Simulation summary

We ran LDA on CaF2-type cobalt disilicide (-3% biaxial strain parallel to (001)) and found that its lowest zone-center optical phonon frequency (negative if imaginary) is 320.9 cm-1.
When rhombohedral ordered Hf0.2Zr0.8O2 (R-3m) (pressure: 15 GPa) is calculated with MACE-MPA-0 (machine-learned potential), the cell volume per atom is 11 A^3/atom.